Computed values

tetragonal PaNiRh<sub>2</sub> (#123)
functional: r2SCAN
plasma frequency: 4.56 eV
rms Fermi velocity: 4.07 ×10⁵ m/s
resistivity times mean free path: 12.1 ×10⁻¹⁶ Ω m²
lowest plasma frequency: 4.26 eV
highest plasma frequency: 4.70 eV
resistivity times mean free path along best axis: 11.1 ×10⁻¹⁶ Ω m²